First-principles data

- ScCuIn (space group P63/mmc), Hf substituting for Sc, 1 in 12: r2SCAN density of states within about 0.4 eV of the Fermi level 0.627 states/eV per atom
- TiPt3Se8 (titanium platinum selenide) (space group P-3m1), neutral titanium-on-platinum antisite defect (site 2 of 2), 36-atom supercell, elemental reference states: rVV10 formation energy -1.52 eV
- Ca-Ag-Zn-Ga compound Ca2Ag4ZnGa3 (space group P-4m2), neutral missing calcium atom, supercell size: 30 atoms: HSE06 density of states within about 0.4 eV of the Fermi level 0.392 states/eV per atom
- Au5In2Sb2 (gold indium antimonide) (space group P-3m1), (11-20) surface plane, 6.1-Å-thick slab: PBEsol (remark: doubtful: the cell's symmetry or starting geometry may have kept it from a lower structure) work function 4.70 eV